Simulation summary

Sc3AlB2N6 (space group Cm) / rev-vdW-DF2 / mean first-shell distance at the Sc site: 2.073 Å